DFT results

* Hg2ZnSTe2 (I-4m2, #119), Se_S center, 1 in every 5 substituted: LDA (remark: doubtful: it includes the strain energy of another functional's geometry) ΔE_sub 0.09 eV
* francium zinc telluride Fr2Zn2Te3 (C2/m, #12): PET-MAD-S 1.6 (machine-learned potential) VRH shear modulus G 10.41 GPa, Hill-averaged Young's modulus 26.25 GPa, polycrystalline Poisson's ratio ν (Hill average) 0.261, longitudinal wave velocity of the polycrystalline aggregate 2.370 km s⁻¹, shear sound speed (polycrystalline) 1.348 km s⁻¹, Debye temperature ΘD from the average sound velocity 130.7 K
* TiAl3-type VPt3, Ir_V center, 1 in every 8 substituted: PBEsol ΔE_sub 1.83 eV
* titanium silicide Ti5Si (Cmmm, #65): BEEF-vdW electronic DOS in a window of about ±0.2 eV centered on the Fermi energy 1.215 states/eV per atom